First-principles data

Compound, Case, Theory, Remark, Result
clean molybdenum (110) surface, "reaction phenol → C6H5O* + H* (by C-H scission), 1.12 nm² cell", rev-vdW-DF2//r²SCAN+rVV10, r2SCAN+rVV10 missed its lab check on barriers, activation energy from the adsorbed state 0.88 eV; ETS relative to the separated reactants -1.80 eV
"amorphous mixed oxide of indium, gallium and zinc in the atomic proportions 2:2:1", "O atom (bonded to 2 In and 1 Ga; 1.73 Å from the defect) at interstitial H (charge +1; as a hydroxyl; nearest metals Ga at 2.2 Å, Ga at 2.5 Å, Ga at 2.7 Å, In at 2.8 Å and Ga at 3.3 Å)", DFT (r2SCAN), "not checked against measurements; a learned potential made the glass; without the cell's charged background, about 0.2 eV higher per unit of positive charge; with the core hole its sign may differ", initial-state O 1s core-level shift (CLS) from the mean O binding energy in the defect-free film -0.30 eV; defect-induced initial-state shift in the O 1s binding energy of the same atom 0.35 eV
an O vacancy with added F near the interface of amorphous HfO2 on amorphous InGa3Zn2O8, 6.3 Å into the amorphous InGa3Zn2O8 from interface 1, hybrid DFT (HSE06), one site in one model, "M_tot (spin) for charge state +1 0.00 μB; nearest-neighbor distance of the F atom, to Ga, charge state +1 1.911 angstrom; intrinsic atomic orbital (IAO) partial charge of F in charge state +1 -0.47 e"
amorphous InGaZnO4 with a low mass density of 4.75 g cm⁻³, "In atom (with a share of the trapped electrons; neighbours O at 2.17, 2.20 and 2.20 Å; nearest metal Zn at 2.54 Å; 2.87 Å from the defect) at an O vacancy (charge 0; the missing O was bonded to 2 In, 1 Ga and 1 Zn; nearest metals Ga at 2.0 Å, Zn at 2.5 Å, In at 2.6 Å, In at 2.9 Å and Zn at 3.3 Å)", LAK ΔSCF on r²SCAN geometries, not checked against measurements; a learned potential made the glass, ΔBE(In 3d) relative to the In mean in the defect-free film -0.23 eV
"ZrO2(-111) (monoclinic, clean surface)", "Cl atom (bonded to Si, and to Zr of the surface) of intact adsorbed SiMe3Cl, coverage 0.75 per nm²", HSE06 ΔSCF on r²SCAN+rVV10 geometries, "not checked against measurements; at best metastable, as a reacted form is lower", Cl 2p3/2 BE shift (ref. Si-bonded Cl in TMCS gas) 0.01 eV
Si, "N_i–As_Si center, charge 0, Cs symmetry, local vibrational mode: the highest of 3", HSE06 at r²SCAN's lattice, -, harmonic frequency calculated in the 64-atom host supercell with one k-point 1026 cm^-1
polar orthorhombic (Pca21) ZrO2 with Ga on 6.25% of the cation sites and compensating vacancies on 1.56% of the O sites, "(001) film at 0% biaxial strain, one quasi-random Zr30Ga2O63 cell, single domain, axis 1 the long one and 3 along the polarization as counted from fluorite", DFT (PBEsol), not checked against measurements, "effective piezoelectric coefficient d33,f of a clamped film along the film normal -3.32 pm/V"
V_O + N near the interface of a-HfO2 on a-In3GaZn2O8, 0.5 Å into the amorphous In3GaZn2O8 from interface 2, TASK, one site in one model; a metastable level in HSE06; the glass itself may hold the carrier; includes a wider rearrangement of the stack; the same calculation in HSE06 missed its lab check, thermodynamic charge-state transition energy (0/-1) measured from the valence band top of amorphous In3GaZn2O8 1.27 eV